Simulation summary

We ran DFT-r2SCAN on SrY2Si6 (strontium yttrium silicide) (P6/mmm) and found that its unscreened plasma energy of free electrons is 5.61 eV, its least unscreened plasma energy over polarisations is 4.01 eV, its lowest plasmon is 15.00 eV, its plasmonic quality −ε1/ε2 at 633 nm is 1.0, its sunlight absorbed by an opaque piece is 30 % and its daylight through a 10 nm film is 27 %.
When Ba3GaO (barium gallium oxide) (Pnma) is calculated with r2SCAN+rVV10, the states at the Fermi level is 0.85 per eV per atom.
We ran r2SCAN+rVV10 on Ba6AlSb2 (barium aluminum antimonide) (P-62m) and found that its mean Bader basin volume (Ba) is 34.9 Å³, its mean Bader basin volume (Al) is 57.6 Å³ and its mean Bader basin volume (Sb) is 57.5 Å³.
We ran DFT-r2SCAN on PbFePtO6 (lead iron platinum oxide) (P-3) and found that its formation energy is -1.00 eV/atom.